Computed values

Q: What does AMSET without the carriers' screening of phonons (r2SCAN's bands fitted to HSE06's, with spin-orbit coupling) give for kesterite Cu<sub>2</sub>ZnSiTe<sub>4</sub> (temperature: 600, bands: hse06, carriers: electrons, doping: 19)?
A: The rate at which polar phonons scatter electrons in the pure crystal at 600 K is 26.6 per ps and the Seebeck coefficient with 10¹⁹ electrons per cm³ at 600 K by AMSET is -291 μV/K.